Simulation summary

| Compound | System | Theory | Remark | Shortest bond from adsorbate Ru to surface Al [Å] | Shortest bond from adsorbate Ru to surface Ru [Å] | Shortest bond from adsorbate N to surface Ru [Å] | Shortest bond from adsorbate N to surface Al [Å] | Shortest bond from adsorbate C to surface Ru [Å] | Shortest bond from adsorbate C to surface Al [Å] |
|---|---|---|---|---|---|---|---|---|---|
| Ru(Me-amd)2(CO)2 adsorbed on Al/Ru-terminated RuAl(110) | Me-amd: N,N'-dimethylacetamidinate | rev-vdW-DF2 | some starts fell apart, so it may be short-lived | 2.57 | 2.85 | 2.10 | 2.03 | 1.98 | 2.47 |